Calculated properties

Compound  Symmetry  Case  Method  Remark  Overall reaction energy per atom removed [eV]
bulk HfF4  C2/c  etch reaction HfF4(s) + Hhfac(g) → HfF3(hfac)(g) + HF(g)  rev-vdW-DF2//r2SCAN+rVV10  only r2SCAN+rVV10 has a lab check's verdict  1.96
fluorinated m-HfO2(-111) with 18.3 F/nm²  -  reaction Hf* + 4 F* + 3 SiCl4(g) → Hf vacancy + HfFCl3(g) + 3 SiFCl3(g) at a top Hf atom (originally bonded to already come out onto the surface, 6.3 Å from its site, and has 6 F), reconstructed surface, 1.31 nm² cell  r2SCAN+rVV10  this method missed its lab check on which materials etch; the surface has many rebuilt forms, and lower ones may exist; the surface is metastable, as it has a lower form  1.79
solid HfF4  C2/c  etch reaction HfF4(s) + 2 H2(g) → HfH2F2(g) + 2 HF(g)  rev-vdW-DF2//r2SCAN+rVV10  only r2SCAN+rVV10 has a lab check's verdict  6.35
amorphous-phase Al2O3, θ(F) = 7.2 nm⁻²  -  reaction Al* + 3 F* + C2H6(g) → Al vacancy + AlF2(C2H5)(g) + HF(g) at a top Al atom (originally bonded to 2 O and 2 F), surface area of 1.11 nm² per cell  r2SCAN+rVV10  this method missed its lab check on which materials etch; one patch of a glass that a learned potential made; the surface is metastable, as it has a lower form  5.19
α-AlF3(01-12) with one added AlF3 unit  -  reaction Al* + 3 F* + PMe3(g) → AlF3(PMe3)(g) at the added Al atom (originally bonded to 5 F), 1.92 nm² cell  ωB97M-V//r2SCAN+rVV10  not checked against measurements  1.79
amorphous HfO2 with 6.7 F per nm²  -  reaction Hf* + 4 F* + SiI4(g) → Hf vacancy + HfF3I(g) + SiFI3(g) at a top Hf atom (originally bonded to 5 F and 1 O), 1.19 nm² cell  rev-vdW-DF2//r2SCAN+rVV10  r2SCAN+rVV10 missed its lab check on which materials etch; one patch of a glass that a learned potential made; the surface is metastable, as it has a lower form  3.27
solid MgCl2  R-3m  etch reaction MgCl2(s) + CH4(g) → MgCl(CH3)(g) + HCl(g)  r2SCAN+rVV10  -  4.96
Cu(111) with an adatom  -  reaction Cu* + 2 Hacac(g) → Cu(acac)2(g) + H2(g) at the added Cu atom (originally bonded to 3 Cu), 1.37 nm² cell  RPBE//r2SCAN+rVV10  not checked against measurements  0.47